{"compound": "BaSeBr", "space_group": "#71", "method": "HSE", "formation energy from the elements [eV atom⁻¹]": -2.04}
{"compound": "intermetallic Sr2Pt3AuPb4", "space_group": "#115", "method": "LDA", "remark": "doubtful: it includes the strain energy of another functional's geometry", "formation energy from the elements [eV atom⁻¹]": -0.41}
{"compound": "Si2SO3", "space_group": "#9", "system": "ordered, space group P1, 54% unlike pairs", "method": "GGA-PBEsol", "formation energy from the elements [eV atom⁻¹]": -2.28}
{"compound": "intermetallic Sc3Ni2Hg", "space_group": "#123", "method": "BEEF-vdW", "formation energy from the elements [eV atom⁻¹]": -0.43}
{"compound": "bismuth niobium oxide BiNbO4", "space_group": "#36", "method": "rSCAN", "remark": "doubtful: it includes the strain energy of another functional's geometry", "formation energy from the elements [eV atom⁻¹]": -2.34}
{"compound": "HfPtS4", "space_group": "P-3m1", "method": "rev-vdW-DF2", "formation energy from the elements [eV atom⁻¹]": -1.10}
{"compound": "cesium indium sulfide CsInS2", "space_group": "#166", "method": "GGA-PBEsol", "formation energy from the elements [eV atom⁻¹]": -0.90}
{"compound": "V3TeSe5", "space_group": "#8", "method": "rVV10", "formation energy from the elements [eV atom⁻¹]": -0.59}